DFT results

Within optB86b-vdW on r2SCAN geometries, Ti diffusion by exchange with a vacancy in cubic NiSi<sub>2</sub> (#225) (on Ni's site, paired with a vacancy of Ni) (remark: not checked against measurements) is found to have an impurity–vacancy binding energy (positive if attractive) of 0.75 eV.

Within r²SCAN, Ru diffusion by exchange with a vacancy in tetragonal Al<sub>3</sub>Nb (#139) (starting from Ru on Al's site and a vacancy of Al, whose lowest pair has Ru moved to Nb's site) (remark: not checked against measurements; the host rearranges differently round the pair and the lone vacancy) is found to have an impurity–vacancy binding energy (positive if attractive) of 0.04 eV.

Mn migration by the vacancy mechanism in W2C (P-31m) (on W's site, paired with a vacancy of W) was studied in RPBE on r2SCAN geometries (remark: not checked against measurements), where its impurity–vacancy binding energy (positive if attractive) equals 0.11 eV.

Hf diffusion by exchange with a vacancy in hexagonal NbB<sub>2</sub> (#191) (on Nb's site, paired with a vacancy of Nb) was studied in r²SCAN (remark: not checked against measurements; the ideal crystal is unstable in this method), where its impurity–vacancy binding energy (positive if attractive) equals 0.03 eV.

Within optB86b-vdW on r2SCAN geometries, Cd diffusion by exchange with a vacancy in hexagonal MoC (#187) (on Mo's site, paired with a vacancy of Mo) (remark: not checked against measurements) is found to have an impurity–vacancy binding energy (positive if attractive) of 0.92 eV.

Within PBEsol on r2SCAN geometries, Ti diffusion by exchange with a vacancy in hexagonal Pd<sub>2</sub>Si (#189) (on Pd's site, paired with a vacancy of Pd) (remark: not checked against measurements) is found to have an impurity–vacancy binding energy (positive if attractive) of 0.11 eV.

Cr migration by the vacancy mechanism in ZrSi2 (Cmcm) (on Zr's site, paired with a vacancy of Zr, axes c < a < b) was studied in PBEsol on r2SCAN geometries (remark: not checked against measurements; may not be converged with the cell's size), where its impurity–vacancy binding energy (positive if attractive) equals 0.24 eV.

Within optB86b-vdW on r2SCAN geometries, Co diffusion by exchange with a vacancy in orthorhombic TiSi<sub>2</sub> (#70) (starting from Co on Si's site and a vacancy of Si, whose lowest pair has Co moved to Ti's site, axes a < b < c) (remark: not checked against measurements; the host rearranges differently round the pair and the lone vacancy) is found to have an impurity–vacancy binding energy (positive if attractive) of 0.79 eV.

Na migration by the vacancy mechanism in HfC (Fm-3m) (on Hf's site, paired with a vacancy of Hf) was studied in PBEsol on r2SCAN geometries (remark: not checked against measurements), where its impurity–vacancy binding energy (positive if attractive) equals 3.15 eV.

Within r²SCAN, Cu migration by the vacancy mechanism in ScAl (Pm-3m) (on Sc's site, paired with a vacancy of Sc) (remark: not checked against measurements; may not be converged with the cell's size) is found to have an impurity–vacancy binding energy (positive if attractive) of 0.15 eV.

Pd diffusion by exchange with a vacancy in orthorhombic Mo<sub>2</sub>C (#60) (on Mo's site, paired with a vacancy of Mo, axes a < c < b) was studied in RPBE on r2SCAN geometries (remark: not checked against measurements), where its impurity–vacancy binding energy (positive if attractive) equals 0.43 eV.

Within optB86b-vdW on r2SCAN geometries, Na migration by the vacancy mechanism in Ti2AlC (P63/mmc) (on Al's site, paired with a vacancy of Al) (remark: not checked against measurements; a structure wasn't relaxed in its final electronic state) is found to have an impurity–vacancy binding energy (positive if attractive) of 0.05 eV.